First-principles data

Formula  Symmetry  System  Theory  Result
barium tin sulfide BaSnS3  Pnma, #62  (010) facet, 7.9 Å thin film  HSE06  average nearest-neighbor distance 2.530 Å; separation of the film's two opposite outermost atomic planes 7.105 Å; smallest interatomic separation 2.329 Å
intermetallic HfPt3Pd4(100) surface  Immm, #71  9.8 Å thin film  r2SCAN  average nearest-neighbor distance 2.735 Å; separation of the film's two opposite outermost atomic planes 7.897 Å; smallest interatomic separation 2.681 Å
YScPd  Pnma  (001) surface, 16.6 Å film  r2SCAN  average nearest-neighbor distance 2.696 Å; separation of the film's two opposite outermost atomic planes 15.51 Å; smallest interatomic separation 2.612 Å
intermetallic Y8Al(110) surface  I4/mmm, #139  7.4 Å thin film  r2SCAN  average nearest-neighbor distance 3.294 Å; separation of the film's two opposite outermost atomic planes 4.631 Å; smallest interatomic separation 3.283 Å
intermetallic Mg4Sc3Ag(110) surface  P4/mmm, #123  9.8 Å thin film  r2SCAN  average nearest-neighbor distance 2.977 Å; separation of the film's two opposite outermost atomic planes 7.696 Å; smallest interatomic separation 2.799 Å
intermetallic Ca3Mg4Sc(110) surface  P4/mmm, #123  8.0 Å thin film  r2SCAN  average nearest-neighbor distance 3.234 Å; separation of the film's two opposite outermost atomic planes 5.809 Å; smallest interatomic separation 2.973 Å
intermetallic SrZn2Al2(100) surface  I4/mmm, #139  6.3 Å thin film  r2SCAN  average nearest-neighbor distance 2.685 Å; separation of the film's two opposite outermost atomic planes 4.372 Å; smallest interatomic separation 2.445 Å
intermetallic Co5Pd(110) surface  P4/mmm, #123  3.6 Å thin film  PBEsol  average nearest-neighbor distance 2.331 Å; separation of the film's two opposite outermost atomic planes 2.013 Å; smallest interatomic separation 2.281 Å
intermetallic MoRh(110) surface  P4/mmm, #123  7.7 Å thin film  r2SCAN  average nearest-neighbor distance 2.602 Å; separation of the film's two opposite outermost atomic planes 5.647 Å; smallest interatomic separation 2.570 Å
intermetallic Sc2NiGa(110) surface  P4/mmm, #123  9.1 Å thin film  r2SCAN  average nearest-neighbor distance 2.649 Å; separation of the film's two opposite outermost atomic planes 7.068 Å; smallest interatomic separation 2.495 Å
In3Te  Pnma  (110) surface, 8.8 Å film  PBEsol  average nearest-neighbor distance 3.002 Å; separation of the film's two opposite outermost atomic planes 6.551 Å; smallest interatomic separation 2.948 Å
AlTi4C2S(11-20) surface  P-6m2, #187  4.7 Å thin film  r2SCAN  average nearest-neighbor distance 2.173 Å; separation of the film's two opposite outermost atomic planes 3.994 Å; smallest interatomic separation 2.006 Å
intermetallic MgGa5(110) surface  C2/m, #12  11.0 Å thin film  PBEsol  average nearest-neighbor distance 2.754 Å; separation of the film's two opposite outermost atomic planes 9.403 Å; smallest interatomic separation 2.717 Å
barium copper arsenide BaCuAs  P2_13, #198  (001) facet, 16.5 Å thin film  HSE06  average nearest-neighbor distance 2.672 Å; separation of the film's two opposite outermost atomic planes 15.35 Å; smallest interatomic separation 2.294 Å
V4N3  -  (100) film, about 8 Å thick, with Nb for the outermost V  PBEsol  average nearest-neighbor distance 2.004 Å; vertical distance between the top and bottom atoms 7.572 Å; shortest interatomic distance between a substituted site and the remainder of the film 2.019 Å
intermetallic Zr4NbPd3  -  (110) film, approximately 7 Å thick, with Ni on the outermost Pd sites  PBEsol  average nearest-neighbor distance 2.708 Å; vertical distance between the top and bottom atoms 4.719 Å; shortest interatomic distance between a substituted site and the remainder of the film 2.536 Å
LaRhNiSi2  I-4m2  (100) surface, 8.1 Å film  r2SCAN  average nearest-neighbor distance 2.437 Å; separation of the film's two opposite outermost atomic planes 6.440 Å; smallest interatomic separation 2.259 Å
calcium bismuth oxide CaBiO3  P2_1/c, #14  (010) facet, 6.0 Å thin film  HSE06  average nearest-neighbor distance 2.100 Å; separation of the film's two opposite outermost atomic planes 5.158 Å; smallest interatomic separation 1.990 Å
intermetallic ZrAgAl(100) surface  I4mm, #107  10.6 Å thin film  r2SCAN  average nearest-neighbor distance 2.754 Å; separation of the film's two opposite outermost atomic planes 9.027 Å; smallest interatomic separation 2.659 Å
Sc6Si2C  Fm-3m  (111) surface, 20.0 Å film  r2SCAN  average nearest-neighbor distance 2.375 Å; separation of the film's two opposite outermost atomic planes 17.86 Å; smallest interatomic separation 2.172 Å
Ba2NF(10-10) surface  R-3m, #166  8.0 Å thin film  r2SCAN  average nearest-neighbor distance 2.561 Å; separation of the film's two opposite outermost atomic planes 7.073 Å; smallest interatomic separation 2.460 Å
TiNi2Al5  I4/mmm  (100) surface, 5.9 Å film  r2SCAN  average nearest-neighbor distance 2.454 Å; separation of the film's two opposite outermost atomic planes 4.136 Å; smallest interatomic separation 2.313 Å
intermetallic TiAl2(010) surface  Pmmn, #59  7.5 Å thin film  r2SCAN  average nearest-neighbor distance 2.756 Å; separation of the film's two opposite outermost atomic planes 5.672 Å; smallest interatomic separation 2.741 Å
m-lanthanum niobate(110) surface  -  14.6 Å thin film  HSE06  average nearest-neighbor distance 1.944 Å; separation of the film's two opposite outermost atomic planes 13.83 Å; smallest interatomic separation 1.818 Å